First-principles data

Task: estimate the DFT (r2SCAN) result for Zr2Co2In (P4/mbm).
Answer: bulk modulus B_0 122 GPa

Task: estimate the DFT (r2SCAN) result for YAl3Se6 (P-31c).
Answer: bulk modulus B_0 13 GPa

Task: estimate the DFT (r2SCAN) result for CaZr2ON2 (I4/mmm).
Answer: bulk modulus B_0 195 GPa

Task: estimate the DFT (r2SCAN) result for Co6Zn2CN (P4/mmm).
Answer: bulk modulus B_0 221 GPa

Task: estimate the DFT (r2SCAN) result for HfSi (Cmcm).
Answer: bulk modulus B_0 161 GPa

Task: estimate the r2SCAN+rVV10 result for Na7O3(OH) (Cmc21).
Answer: bulk modulus B_0 42 GPa

Q: What does DFT (r2SCAN) give for InNbO3 (R-3)?
A: The bulk modulus B_0 is 29 GPa.

Task: estimate the r2SCAN+rVV10 result for AsSeF (P21/c).
Answer: bulk modulus B_0 18 GPa

Q: What does DFT (r2SCAN) give for pyrochlore Lu2Ti2O7 (Fd-3m)?
A: The bulk modulus B_0 is 211 GPa.

Task: estimate the DFT (r2SCAN) result for In(TeO4)(OH) (P-1).
Answer: bulk modulus B_0 38 GPa

Q: What does r2SCAN+rVV10 give for MgInSbTe (Pmn21)?
A: The bulk modulus B_0 is 41 GPa.

Q: What does DFT (r2SCAN) give for KHf2Ta3N6 (P-6m2)?
A: The bulk modulus B_0 is 223 GPa.

Q: What does r2SCAN+rVV10 give for BiTcO5 (P-1)?
A: The bulk modulus B_0 is 34 GPa.

Task: estimate the DFT (r2SCAN) result for Zr5Ge2Bi2 (Cmce).
Answer: bulk modulus B_0 105 GPa

Task: estimate the r2SCAN+U result for BaBi2O4 (C2/m).
Answer: bulk modulus B_0 20 GPa

Task: estimate the DFT (r2SCAN) result for Be2GeSiN4 (Pmn21).
Answer: bulk modulus B_0 227 GPa